Ti3Zn3N (space group Fd-3m), Mn_Zn (12-fold site), 1 in 12 by HSE06 -> electronic density of states near the Fermi level (within about 0.4 eV) 0.365 states/eV per atom, spin polarization P close to the Fermi level 0.81 %, net spin magnetic moment per cell 4.021 Bohr magnetons, maximum atom-resolved spin moment 3.987 Bohr magnetons
HgP2 (space group Cm) by PBEsol (remark: doubtful: it relaxed to a cell whose proportions differ from the given one's by over 8%) -> electron effective mass 0.09 mₑ
HfZrAu2Ge4 (space group P4mm) by r²SCAN -> unit cell dimension a 3.907 Å, unit-cell parameter c 9.423 Å
PtBiSe (space group P213), W substituting for Bi, 1 in 8 by r²SCAN -> unit cell dimension a 6.495 Å, average distance from the impurity site to the 4 nearest atoms 2.456 Å, relative variation of the volume per atom -0.458 %
Hf2ZrTiSe8 (space group P2/m), isolated sheet, 1 layer by rVV10 -> conduction band minimum below the vacuum level 5.4 eV
V4In2CN (space group P-3m1), P_N, 1 in 4 by PBEsol -> electronic density of states near the Fermi level (within about 0.4 eV) 0.758 states/eV per atom
V3Ni (space group Pm-3n) by r2SCAN-L -> electronic density of states near the Fermi level (within about 0.4 eV) 1.341 states/eV per atom
Mg3Y3AgCuZn (space group P-6), Ag_Y[0], 27-atom cell by HSE06 -> electronic density of states near the Fermi level (within about 0.4 eV) 0.636 states/eV per atom
MgLa2MoO6 (space group R-3), Hf_La, 1 in 6 by vdW-DF2 -> electronic density of states near the Fermi level (within about 0.4 eV) 0.399 states/eV per atom, spin polarization P close to the Fermi level 30.92 %, net spin magnetic moment per cell 4.725 Bohr magnetons, maximum atom-resolved spin moment 2.269 Bohr magnetons
Pt3TeS4Se, I substituting for S (site 1 of 2) in a sheet, 1 in 16 by optB86b-vdW (remark: doubtful: it includes the strain energy of another functional's geometry) -> energy of substitution 0.6 eV
SrBiAs (space group Cmcm) by PBEsol (remark: doubtful) -> electronic density of states near the Fermi level (within about 0.2 eV) 0.372 states/eV per atom
Ta2CSeTe (space group P3m1) by optB88-vdW -> electronic density of states near the Fermi level (within about 0.2 eV) 0.204 states/eV per atom